{"compound": "ScZr", "space_group": "No. 51", "system": "superlattice with 3/3 periodicity", "method": "PBEsol", "mean density of states in a window of roughly ±0.4 eV centred on EF [states/eV per atom]": 1.314}